{"compound": "product complex of the gas-phase ligand exchange Cu(iPr-amd) + AlCl3 → CuCl + Al(iPr-amd)Cl2", "system": "singlet; iPr-amd: N,N'-diisopropylacetamidinate", "method": "ωB97M-V//ωB97X-D3(BJ)", "remark": "not checked against measurements", "enthalpy at 298 K relative to the separated reactants [kJ/mol]": -301.8}
{"compound": "an intermediate of the gas-phase ligand exchange MoO2F2 + Al(CH3)2Cl → MoO2ClF + Al(CH3)2F", "system": "singlet, with both the old and the new bonds", "method": "PW6B95-D3(BJ)//ωB97X-D3(BJ)", "remark": "not checked against measurements", "enthalpy at 298 K relative to the separated reactants [kJ/mol]": -100.3}
{"compound": "reactant complex of the gas-phase oxidative addition RhCp + NH3 → RhH(NH2)Cp", "system": "total spin 1", "method": "PBE0-D3(BJ)//ωB97X-D3(BJ)", "remark": "not checked against measurements", "enthalpy at 298 K relative to the separated reactants [kJ/mol]": -105.4}
{"compound": "complex between the products RuO(NH₂NH)F₃ and HF of the gas-phase RuOF₄ + N₂H₄ protolysis", "system": "singlet spin state", "method": "PW6B95-D3(BJ)//ωB97X-D3(BJ)", "remark": "not checked against measurements; spin-contaminated", "enthalpy at 298 K relative to the separated reactants [kJ/mol]": -184.0}
{"compound": "the product complex of the gas-phase reaction MoOF4 + Si(OH)3(Si(OH)3) → MoO(Si(OH)3)F3 + SiF(OH)3", "system": "singlet; second reactant: a molecular model of an oxygen vacancy, which is an Si-Si bond; surface modeled: silica", "method": "PBE0-D3(BJ)//ωB97X-D3(BJ)", "remark": "not checked against measurements", "enthalpy at 298 K relative to the separated reactants [kJ/mol]": -139.8}
{"compound": "gas-phase adduct of MoCl₅ with H₂O₂ preceding protonolysis to Mo(OOH)Cl₄ and HCl", "system": "total electron spin 1/2", "method": "r2SCAN-D4//ωB97X-D3(BJ)", "remark": "not checked against measurements", "enthalpy at 298 K relative to the separated reactants [kJ/mol]": -57.2}
{"compound": "precursor complex in the gas-phase ligand metathesis of SiH₂I₂ with Al(C₂H₅)₃ giving SiHI₂CH₂CH₃ and AlH(C₂H₅)₂", "system": "singlet spin state", "method": "PBE0-D3(BJ)//ωB97X-D3(BJ)", "remark": "not checked against measurements", "enthalpy at 298 K relative to the separated reactants [kJ/mol]": -32.4}
{"compound": "post-reaction complex for the gas-phase ligand metathesis Nb(CH₃O)₅ + Al(CH₃)₃ → Nb(CH₃O)₄(CH₃) + Al(CH₃O)(CH₃)₂", "system": "singlet spin state", "method": "PBE0-D3(BJ)//ωB97X-D3(BJ)", "remark": "not checked against measurements", "enthalpy at 298 K relative to the separated reactants [kJ/mol]": -175.4}
{"compound": "the product complex of the gas-phase ligand exchange Rh(acac)(cod) + Zn(C2H5)2 → Rh(C2H5)(cod) + Zn(C2H5)(acac)", "system": "singlet; acac: acetylacetonate, cod: 1,5-cyclooctadiene", "method": "PW6B95-D3(BJ)//ωB97X-D3(BJ)", "remark": "not checked against measurements", "enthalpy at 298 K relative to the separated reactants [kJ/mol]": -73.9}
{"compound": "the reactant complex of the gas-phase abstraction PtCl2(CO)2 + SiH3 → PtCl(CO)2 + SiH3Cl", "system": "doublet", "method": "r2SCAN-D4//ωB97X-D3(BJ)", "remark": "not checked against measurements; strong spin-orbit coupling is left out", "enthalpy at 298 K relative to the separated reactants [kJ/mol]": -52.2}
{"compound": "the product complex of the gas-phase protolysis RhCl(CO)2 + HI → RhI(CO)2 + HCl", "system": "singlet", "method": "ωB97M-V//ωB97X-D3(BJ)", "remark": "not checked against measurements", "enthalpy at 298 K relative to the separated reactants [kJ/mol]": -102.3}
{"compound": "reactant complex of the gas-phase reaction Hf(CH3O)3Cp + SiH3NHSiH3 → Hf(N(SiH3)2)(CH3O)3 + CpH", "system": "singlet; second reactant: a molecular model of an imide bridge; surface modeled: silicon nitride", "method": "PW6B95-D3(BJ)//ωB97X-D3(BJ)", "remark": "not checked against measurements", "enthalpy at 298 K relative to the separated reactants [kJ/mol]": -31.2}
{"compound": "reactant complex of the gas-phase insertion Al(CH3CH(CH3)O)(CH3)2 + SiCl2 → Al(CH3CH(CH3)O)(SiCl2CH3)(CH3)", "system": "singlet spin state", "method": "PBE0-D3(BJ)//ωB97X-D3(BJ)", "remark": "not checked against measurements", "enthalpy at 298 K relative to the separated reactants [kJ/mol]": -73.9}
{"compound": "encounter complex of MoO₂Br₂ and SiF₂ preceding the gas-phase insertion that yields MoO₂(SiBrF₂)Br", "system": "singlet spin state", "method": "r2SCAN-D4//ωB97X-D3(BJ)", "remark": "not checked against measurements", "enthalpy at 298 K relative to the separated reactants [kJ/mol]": -37.3}
{"compound": "product adduct of the vapor-phase abstraction step MoOCl₃ + CH₃ → MoOCl₂ + CH₃Cl", "system": "total spin 1", "method": "ωB97M-V//ωB97X-D3(BJ)", "remark": "not checked against measurements", "enthalpy at 298 K relative to the separated reactants [kJ/mol]": -83.8}
{"compound": "product complex of the gas-phase protolysis Ir(EtCp)(cod) + N2H4 → Ir(NH2NH)(cod) + EtCpH", "system": "singlet; EtCpH: 1-ethylcyclopentadiene, cod: 1,5-cyclooctadiene", "method": "ωB97M-V//ωB97X-D3(BJ)", "remark": "not checked against measurements", "enthalpy at 298 K relative to the separated reactants [kJ/mol]": 72.6}
{"compound": "gas-phase adduct of SiBr₄ with N₂H₄ preceding protonolysis to SiBr₃NHNH₂ and HBr", "system": "singlet spin state", "method": "ωB97M-V//ωB97X-D3(BJ)", "remark": "not checked against measurements", "enthalpy at 298 K relative to the separated reactants [kJ/mol]": -28.4}
{"compound": "product complex of the gas-phase reaction HN(CH3)2 + Si(OH)3(Si(OH)3) → SiH(OH)3 + Si(OH)3(N(CH3)2)", "system": "singlet; second reactant: a molecular model of an oxygen vacancy, which is an Si-Si bond; surface modeled: silica", "method": "r2SCAN-D4//ωB97X-D3(BJ)", "remark": "not checked against measurements", "enthalpy at 298 K relative to the separated reactants [kJ/mol]": -141.5}
{"compound": "reactant complex of the gas-phase oxidative addition Mo(CH2CHCH2)Cp(CO) + HI → MoH(CH2CHCH2)CpI(CO)", "system": "singlet spin state", "method": "PW6B95-D3(BJ)//ωB97X-D3(BJ)", "remark": "not checked against measurements", "enthalpy at 298 K relative to the separated reactants [kJ/mol]": -78.0}
{"compound": "an intermediate of the gas-phase oxidative addition Rh(EtCp) + H2 → RhH2(EtCp)", "system": "triplet, with both the old and the new bonds", "method": "PBE0-D3(BJ)//ωB97X-D3(BJ)", "remark": "not checked against measurements", "enthalpy at 298 K relative to the separated reactants [kJ/mol]": -82.5}
{"compound": "the reactant complex of the gas-phase ligand exchange Al(CH3CH(CH3)O)(CH3)2 + Zn(C2H5)2 → Al(CH3CH(CH3)O)(C2H5)(CH3) + Zn(C2H5)(CH3)", "system": "singlet", "method": "PBE0-D3(BJ)//ωB97X-D3(BJ)", "remark": "not checked against measurements", "enthalpy at 298 K relative to the separated reactants [kJ/mol]": -88.4}
{"compound": "reactant complex of the gas-phase reaction Hf(N(CH3)2)4 + Si(OH)(NH2)3 → Hf(OSi(NH2)3)(N(CH3)2)3 + HN(CH3)2", "system": "singlet; second reactant: a molecular model of a silanol on nitride; surface modeled: silicon nitride", "method": "r2SCAN-D4//ωB97X-D3(BJ)", "remark": "not checked against measurements", "enthalpy at 298 K relative to the separated reactants [kJ/mol]": -63.9}
{"compound": "reactant complex of the gas-phase oxidative addition RhCp + HI → RhHCpI", "system": "total spin 1", "method": "ωB97M-V//ωB97X-D3(BJ)", "remark": "not checked against measurements", "enthalpy at 298 K relative to the separated reactants [kJ/mol]": -71.4}
{"compound": "reactant complex of the gas-phase reaction Zr(N(CH3)2)4 + cyclo[OSiH2OSiH2] → Zr(OSiH2OSiH2N(CH3)2)(N(CH3)2)3", "system": "singlet; second reactant: a molecular model of a siloxane ring of two Si; surface modeled: silica", "method": "ωB97M-V//ωB97X-D3(BJ)", "remark": "not checked against measurements", "enthalpy at 298 K relative to the separated reactants [kJ/mol]": -74.5}
{"compound": "precursor complex in the gas-phase ligand metathesis of SiCl(CH₃)₃ with AlH₃ giving SiH(CH₃)₃ and AlH₂Cl", "system": "singlet spin state", "method": "ωB97M-V//ωB97X-D3(BJ)", "remark": "not checked against measurements", "enthalpy at 298 K relative to the separated reactants [kJ/mol]": -45.9}
{"compound": "pre-reaction adduct in the vapor-phase ligand substitution RuCl₄ + SiH₃N(CH₃)₂ → Ru(N(CH₃)₂)Cl₃ + SiH₃Cl", "system": "singlet spin state", "method": "PW6B95-D3(BJ)//ωB97X-D3(BJ)", "remark": "not checked against measurements; a ground state's spin is unsure", "enthalpy at 298 K relative to the separated reactants [kJ/mol]": -81.5}
{"compound": "the product complex of the gas-phase reaction Si(OCH3)3(CH2CH2CH3) + Si(OH)3(Si(OH)3) → Si(OCH3)2(Si(OH)3)(CH2CH2CH3) + Si(OH)3(OCH3)", "system": "singlet; second reactant: a molecular model of an oxygen vacancy, which is an Si-Si bond; surface modeled: silica", "method": "PBE0-D3(BJ)//ωB97X-D3(BJ)", "remark": "not checked against measurements", "enthalpy at 298 K relative to the separated reactants [kJ/mol]": -74.5}
{"compound": "the reactant complex of the gas-phase reaction MoOCl4 + SiH3OH → MoO(OSiH3)Cl3 + HCl", "system": "singlet; second reactant: a molecular model of a lone silanol, in its smallest model; surface modeled: silica", "method": "ωB97M-V//ωB97X-D3(BJ)", "remark": "not checked against measurements", "enthalpy at 298 K relative to the separated reactants [kJ/mol]": -57.7}
{"compound": "reactant complex of the gas-phase reaction HfCp2Cl2 + SiH(OSiH3)3 → Hf(Si(OSiH3)3)CpCl2 + CpH", "system": "singlet; second reactant: a molecular model of a hydride; surface modeled: silica", "method": "PW6B95-D3(BJ)//ωB97X-D3(BJ)", "remark": "not checked against measurements", "enthalpy at 298 K relative to the separated reactants [kJ/mol]": -34.1}
{"compound": "reaction intermediate of CuCl + SiH₂Cl₂ → Cu(SiH₂Cl)Cl₂ (oxidative addition, gas phase)", "system": "singlet spin state, has both the bonds the reaction breaks and those it forms, lies off the path", "method": "PBE0-D3(BJ)//ωB97X-D3(BJ)", "remark": "not checked against measurements", "enthalpy at 298 K relative to the separated reactants [kJ/mol]": -87.7}
{"compound": "gas-phase reactant complex for Mo(CO)₅ + Si(OH)₂(OSiH₃)₂ → MoH(OSi(OH)(OSiH₃)₂)(CO)₅", "system": "singlet; second reactant: a molecular model of a geminal silanol; surface modeled: silica", "method": "PW6B95-D3(BJ)//ωB97X-D3(BJ)", "remark": "not checked against measurements", "enthalpy at 298 K relative to the separated reactants [kJ/mol]": -96.4}
{"compound": "reactant complex of the gas-phase abstraction Ta((CH3)3CN)(N(CH3)2)3 + H → Ta(CH3C(CH2)(CH3)N)(N(CH3)2)3 + H2", "system": "total electron spin 1/2", "method": "PBE0-D3(BJ)//ωB97X-D3(BJ)", "remark": "not checked against measurements", "enthalpy at 298 K relative to the separated reactants [kJ/mol]": -30.3}